crystal, space group, case, theory, remark, result
NH₂ on Ru(101̄5) at an initial Cp coverage of 1.8 nm⁻², -, 1.69 nm² cell, rev-vdW-DF2, this method missed its lab check on clean surfaces; the clean surface's cell may differ in width, adsorption energy penalty vs. the clean surface (positive = weaker binding) 0.18 eV
V_O + 2H defect close to the Si₄O₅N₂/Si(001) interface, -, 0.6 Å into the amorphous Si4O5N2 from interface 1, HSE06, one site in one model; not checked against measurements, binding energy (positive if bound) relative to 2 separate atoms of interstitial H 4.3 Å into the amorphous Si4O5N2 (Fermi level at the VBM of Si) 3.01 eV; binding energy (positive if bound) relative to 2 separate atoms of interstitial H 4.3 Å into the amorphous Si4O5N2 (Fermi level at mid-gap of Si) 4.13 eV; binding energy (positive if bound) relative to 2 separate atoms of interstitial H 4.3 Å into the amorphous Si4O5N2 (Fermi level at the CBM of Si) 3.37 eV
interstitial O near the a-HfO₂/a-In₃GaZn₂O₈ interface, -, "1.0 Å into the amorphous HfO2 from interface 1, bonded to 2 Hf + 1 O + 1 Zn at charge +2, bonded to 1 Hf + 1 In + 1 Zn at charge -2, Fermi level at the VBM of amorphous In3GaZn2O8, against O2 molecules", r2SCAN, one site in one model; includes a wider rearrangement of the stack; the defect moves or rebonds away from this site; not converged with the cell's size; not checked against measurements, defect formation energy E_f for q = +2 1.03 eV
diffusion of the interstitial H along the Σ9 (221)[1-10] symmetric tilt grain boundary in CsCl-type RuAl, -, -, RPBE, not checked against measurements, defect segregation energy with respect to bulk RuAl (negative = bound) -0.39 eV
first TS of aqueous Si–C bond scission in the low-k OSG cluster model Si(CH₃)(OH)₂–CH₃ by HF, -, "3 further explicit waters, etchant at 1 mol/L, dissociative path; at this point: Si-C breaks and 3 H transfers", B3LYP-D4/C-PCM, -, internuclear distance of the scissile Si–C bond to the leaving group 2.047 Å; modulus of the imaginary frequency ωi 574 cm-1
an As dangling bond (backed by two Ga and one In) with O in place of the As near the interface of Al2O3 on In0.5Ga0.5As(110), -, "1.0 Å into the In0.5Ga0.5As from interface 2, the lower (110) face of In0.5Ga0.5As against Al2O3", HSE06, one site in one model; the defect moves or rebonds away from this site, "total spin magnetization in charge state -1 1 Bohr magnetons; d(O–Ga), shortest bond of the O atom, q = -1 1.888 Å; q_IAO(O), charge state -1 -0.81 e; Hirshfeld spin on the main spin-bearing atom, In, q = -1 0.35 Bohr magnetons"
α-cristobalite SiO2(101) with 4.9 single silanols per nm², -, "reaction O-Ti(OEt)3* + H2O → O-Ti(OH)(OEt)2* + EtOH (co-reactant's ligand exchange; following O-H* + Ti(OEt)4 → O-Ti(OEt)3* + EtOH; the grafted Ti is bonded to one O of the surface), 1.63 nm² cell", rev-vdW-DF2//r2SCAN+rVV10, not checked against measurements, E(pre-reaction complex) − E(surface) − E(gas-phase reactant) -0.67 eV; energy of the separated products relative to the separated reactants 0.31 eV; energy of reaction ΔEr at the most favourable site studied (reactants and products both separated) 0.20 eV; E(adsorbed products before desorption) − E(separated reactants) -0.57 eV; gaseous product desorption energy 0.88 eV
an extra Cl atom in amorphous Ta50Si20N30, -, "in one cell, at the most stable site, with nearby atoms Ta 2.46, Ta 2.50, Ta 2.51, Ta 2.57 Å away", r2SCAN, a learned potential made the glass, "lowest of the three local vibrational mode (LVM) frequencies of Cl in the frozen host 211 cm-1; vibrational wavenumber of Cl in the frozen host (intermediate of three modes) 286 cm-1; Cl vibrational frequency (frozen host, highest of three modes) 340 cm-1"
"Si0.5Ge0.5(100)-(2×1), with one Cl on each dimer atom", -, "F atom (bonded to Ge of the surface) of reacted NF3 (split into FN (on Ge and Si), F (on Si) and F (on Ge)), coverage 0.82 per nm²", r2SCAN ΔSCF on r2SCAN+rVV10 geometries, one random arrangement of the alloy; other products may be lower, "F 1s binding energy (referenced to the vacuum level of the adsorbate-free surface, calibrated to one measured line) 690.00 eV"
V_O near the a-ZrO₂/a-SiO₂ interface, -, "2.0 Å into the amorphous ZrO2 from interface 2, at a site bonded to 3 Zr, Fermi level at the VBM of amorphous ZrO2, against O2 molecules", HISS, one site in one model; not converged with the cell's size; not checked against measurements, defect formation energy E_f for q = +1 0.94 eV
gas-phase dissociative electron attachment e⁻ + NbHEt4 → NbEt4⁻ (rearranged) + H, -, -, r2SCAN-D4//ωB97X-D3(BJ), not checked against measurements, thermochemical threshold at 0 K 1.67 eV
Mo-doped MgZnO₂ (Pmc2₁) with 3.12% of the Mg sites replaced by Mo (6.6×10²⁰ cm⁻³), -, "ordered alloy, periodic array of neutral dopants, at the undoped r2SCAN lattice, site symmetry 1, no spin-orbit coupling", TASK on r2SCAN geometries, "not checked against measurements; another form is close in energy, and other methods may prefer it; dopant states pin the Fermi level, so the carrier count is an estimate", "EF relative to the CB edge (undoped host, rigid bands, equal number of added electrons) 0.491 eV; DOS at the Fermi level in the rigid-band approximation (undoped host, same electron density) 1.3e+21 per eV per cm³"
an intermediate of the gas-phase ligand exchange Ti(CH3)2Br2 + Al(CH3)3 → Ti(CH3)3Br + Al(CH3)2Br, -, "singlet, with both the old and the new bonds", ωB97X-D3(BJ), -, r_Ti–Br (bond cleaved in the reaction) 2.64 Å; Ti–Br Mayer BO (bond cleaved in the reaction) 0.59; r_Al–C (bond cleaved in the reaction) 2.05 Å; Al–C Mayer BO (bond cleaved in the reaction) 0.68; Ti-C internuclear distance for the bond formed in going from reactants to products 2.40 Å; Mayer bond order (MBO) of the Ti–C bond created during the reaction 0.52
substitutional Ga on the Si site near the interface of Si₃N₄ on the polar faces of GaN, -, "4.0 Å into the amorphous Si3N4 from interface 1, the Ga face, (0001), of GaN against Si3N4, at a site bonded to 4 N, Fermi level at the VBM of GaN, against α-Ga and Si", r2SCAN, one site in one model; not checked against measurements, defect formation energy E_f for q = 0 5.11 eV; defect formation energy E_f for q = -1 4.37 eV
amorphous In-Zn-O with In:Zn = 2:1, -, "O atom (bonded to 2 In and 1 Zn; 3.72 Å from the defect) at interstitial H (charge -1; as a hydroxyl; nearest metals Zn at 2.5 Å, Zn at 2.6 Å, Zn at 2.6 Å, In at 2.7 Å and In at 2.8 Å)", HSE06 on r2SCAN geometries, "such values missed their lab check; a learned potential made the glass; it may ionize in a larger cell; metals trap two of the electrons, and in HSE06 such forms are almost never as stable as charge +1", ¹⁷O quadrupolar coupling constant C_Q 5.22 MHz
gas-phase reaction ReMe(CO)5 → ReMe(CO)4 + CO, -, -, a collision-limit estimate on ωB97M-V//PBE0-D3(BJ), not checked against measurements, upper bound on log10(k∞/s⁻¹) at 200 °C 1.5; upper bound on log10(k∞/s⁻¹) at 300 °C 4.4; upper bound on log10(k∞/s⁻¹) at 400 °C 6.5
"orthorhombic antipolar ZrO₂ (space group No. 61, Pbca) containing gallium on 6.25% of its cation sites and charge-balancing oxygen vacancies on 1.56% of its O sites", -, "clamped to the polar phase's (111) plane at 0% biaxial strain, in its own lowest orientation, one quasi-random Zr30Ga2O63 cell", LDA, not checked against measurements, ΔE vs. polar Pca21 film 2.1 meV per formula unit
intermediate of the gas-phase protolysis Si(CH3)3(N(CH3)2) + HBr → SiBr(CH3)3 + HN(CH3)2, -, "singlet, whose only reacting bonds are the old Si-N and the new H-N", PW6B95-D3(BJ)//ωB97X-D3(BJ), not checked against measurements, "H_rel (298 K, separated reactants as zero) -60.5 kJ mol⁻¹"
gaseous NiH(iPr-amd), -, "name: (N,N'-diisopropylacetamidinato)hydridonickel", ωB97M-V//ωB97X-D3(BJ), -, spin multiplicity of the ground state 3
amorphous In-Zn oxide (In:Zn = 1:1), -, "In atom (bonded to 6 O; 3.84 Å from the defect) at an O vacancy with one H 2.2 Å away (charge -1; as H on metal; the missing O was bonded to 2 In and 1 Zn; the metals nearest to the vacant site are Zn at 1.7 Å, In at 1.7 Å, In at 1.9 Å, Zn at 3.1 Å and Zn at 3.5 Å)", HSE06 on r2SCAN geometries, "such values missed their lab check, which had only other elements; a learned potential made the glass; it may ionize in a larger cell; metals trap two of the electrons, and in HSE06 such forms are almost never as stable as charge +1", C_Q (e²qQ/h) of ¹¹⁵In -200 MHz
near-interface V_C for SiO₂ on polar-face 4H-SiC (model 3), -, "6.4 Å into the 4H-SiC from interface 1, the Si face, (0001), of 4H-SiC against SiO2, at a site bonded to 4 Si", HSE06, one site in one model; this method missed its lab check; includes rebonding, "E_opt(-1 → -2) above EV of 4H-SiC 3.57 eV; E_relax after vertical transition (-1 → -2) 0.73 eV; E_opt(-2 → -1) above EV of 4H-SiC 2.18 eV; E_relax after vertical transition (-2 → -1) 0.65 eV; total mass-weighted displacement, -1/-2 3.3 amu^½ Å"
CH₃CH(CH₃)O(a) → CH₃CH(CH₂)O(a) + H(a) on Ti₅Si₃(0001)-Si/Ti, -, -, optB88-vdW//rev-vdW-DF2, not checked against measurements; the program warned about an electronic state, "surface reaction energy ΔE, each adsorbate in its own cell -0.56 eV"
restructured variant of non-crystalline Si₃N₄ carrying both NH and F, -, "recoil ejection of Si from the surface, kick along the outward normal to the Si atom, which has 4 Si-N bonds to the surface and lies 1.73 Å below the highest atom, 1.16 nm² cell at 0 K, one trajectory after a recoil of 18.44 eV", r2SCAN molecular dynamics, a learned potential made the glass, magnetization integrated over the atomic spheres of the Si at 51.32 fs 0.33 Bohr magnetons; magnetization integrated over the atomic spheres of the Si at 67.82 fs 0.42 Bohr magnetons; magnetization integrated over the atomic spheres of the Si at 90.32 fs 0.52 Bohr magnetons
interstitial O near the HfO₂/Si(001) interface, -, "0.5 Å into the amorphous HfO2 from interface 1, the upper (001) face of Si against HfO2, bonded to 1 Hf + 2 Si at charge 0, bonded to 1 Hf + 1 Si at charge -2, Fermi level at the VBM of Si, against O2 molecules", HSE06, one site in one model; includes a wider rearrangement of the stack; not converged with the cell's size; not checked against measurements, defect formation energy E_f for q = -2 -0.94 eV
"hydroxylated α-Al2O3(0001), with 15.3 bridging OH per nm²", -, "etch step *Al + *OH + HF(g) + HF(g) → *Al-F + HF(g) + H2O(g) (HF turning OH into H2O, with a second HF as the proton's relay), 1.37 nm² cell", rev-vdW-DF2//r2SCAN+rVV10, not checked against measurements; a barrierless path may exist; a higher saddle may lie on the way; a lower path may exist; a surface atom is also pulled from its site; the saddle covers only a later part of the step, "reaction barrier with respect to the adsorbed reactant 1.64 eV; relative energy of the transition state, with the separated reactants as zero 0.07 eV"
coherent epitaxial Si₀.₅Ge₀.₅ film on Si(001), -, Ge atom (bonded to 2 Si at 2.40 Å and 2 Ge at 2.43 to 2.44 Å; 3.9 Å from the defect's centre; 4.9 Å into the Si0.5Ge0.5 from the interface) at a Si vacancy (charge 0; 2.1 Å into the Si0.5Ge0.5 from the interface) in a stack, HSE06 ΔSCF, atoms' shifts narrowly missed their lab check; one small model of the interface, Ge 2p core-level shift relative to the mean binding energy inside defect-free Si₀.₅Ge₀.₅ -0.07 eV
the reaction O3* → O2* + O* on Ir(111) precovered with 1.9 acac per nm², -, "1.61 nm² cell, acac: acetylacetonate", rev-vdW-DF2, this method missed its lab check on clean surfaces' barriers; an adsorbed state may be short-lived; it may split as it lands; no saddle was found on the path, energy of the highest point on the proposed path relative to the adsorbed reactant 0.00 eV
an adlayer of TiCp on Si/Ti-terminated C54-TiSi2(131) (axes a < b < c), -, 1.84 nm² cell, rev-vdW-DF2, -, work function at an adsorbate density of 0.5 nm⁻² 4.14 eV; mean atoms-in-molecules (Bader) net charge per adsorbate at 0.5 per square nanometre 0.60 e; work function at an adsorbate density of 1.1 nm⁻² 3.94 eV; mean atoms-in-molecules (Bader) net charge per adsorbate at 1.1 per square nanometre 0.55 e; work function at an adsorbate density of 1.6 nm⁻² 3.79 eV; mean atoms-in-molecules (Bader) net charge per adsorbate at 1.6 per square nanometre 0.51 e
wurtzite GaN, P6₃mc, "F interstitial defect complexed with Fe incorporated on the Ga sublattice (Fᵢ–Fe_Ga), net spin 3 μB at charge +1 and 4 μB at charge 0, in a metastable form at charge +1", r2SCAN, "the same atoms are lower as another defect; the pair isn't bound at some charges; one charge would lose its carrier to a band; such barriers missed their lab check, and real ones can be far lower", "hole capture barrier Eb (classical, CCD, initial charge state q = 0) 0.09 eV"
Si vacancy with added 3 H near the interface of pseudomorphic Si0.75Ge0.25 on Si(001), -, 3.4 Å into the Si from interface 1, HSE06, one site in one model; shallow levels aren't counted, stable charge state at the VBM of Si₀.₇₅Ge₀.₂₅ 0.00 e; stable charge q at the Si₀.₇₅Ge₀.₂₅ conduction-band edge Fermi level position -1 e
a single Sb adatom on monolayer MoTe2, -, -, HSE06+D3(BJ)//r2SCAN+rVV10, not checked against measurements, energy of adsorption from the free atom (negative for stable adsorption) -0.683 eV
gas-phase dissociative ionization e⁻ + GaH2(hmds) → GaH(hmds)⁺ + H + 2 e⁻, -, hmds: bis(trimethylsilyl)amido, PBE0-D3(BJ)//ωB97X-D3(BJ), not checked against measurements, thermochemical threshold at 0 K 9.06 eV